[r²SCAN+rVV10] Ir2Sb3Sr3 (Cmcm): mean interband ε2 from 800 to 2500 nm = 20
[DFT-r2SCAN] P2Ti (P4/nmm): mean interband ε2 from 800 to 2500 nm = 21
[DFT-r2SCAN] CuGeNb (I4/mmm): mean interband ε2 from 800 to 2500 nm = 38
[DFT-r2SCAN] AgLa2Si3 (Imm2): mean interband ε2 from 800 to 2500 nm = 26
[DFT-r2SCAN] YbMnSi (Pnma): mean interband ε2 from 800 to 2500 nm = 23
[DFT-r2SCAN] Hf2N4Sc3 (C2/m): mean interband ε2 from 800 to 2500 nm = 23
[DFT-r2SCAN] NbV3W4 (P4/mmm): mean interband ε2 from 800 to 2500 nm = 29
[DFT-r2SCAN] EuAuAs (P63/mmc): mean interband ε2 from 800 to 2500 nm = 15
[DFT-r2SCAN] GaOSc3 (Cmcm): mean interband ε2 from 800 to 2500 nm = 20
[DFT-r2SCAN] AlCHfTa (P-6m2): mean interband ε2 from 800 to 2500 nm = 28
[DFT-r2SCAN] MgNi4Sn6 (I-42m): mean interband ε2 from 800 to 2500 nm = 49
[DFT-r2SCAN] YZr4Ru5 (P4/mmm): mean interband ε2 from 800 to 2500 nm = 27
[r²SCAN+rVV10] CSb2Ta2 (R-3m): mean interband ε2 from 800 to 2500 nm = 29
[DFT-r2SCAN] CNNi6Zn2 (P4/mmm): mean interband ε2 from 800 to 2500 nm = 29
[DFT-r2SCAN] Al9Ca2Sr (R-3m): mean interband ε2 from 800 to 2500 nm = 62
[DFT-r2SCAN] Ti6TaNb2 (Ibam): mean interband ε2 from 800 to 2500 nm = 48